Computed values

Rh in Fm-3m, (111) cleavage through a layer of substitutional Ir on Rh sites, 4.0 Ir atoms/nm² (1 per 4 primitive surface cells), charge-neutral supercell, cleaved between atomic layers 2.19 Å apart by RPBE on rescaled r2SCAN geometries (remark: not checked against measurements) => change in the rigid work of separation per Ir atom (from the pure crystal's) 0.17 eV, peak traction (in rigid separation, estimated at r2SCAN's peak opening) 31.2 GPa, relative change in the peak traction (from the pure crystal's, estimated at r2SCAN's peak opening) 4.6 %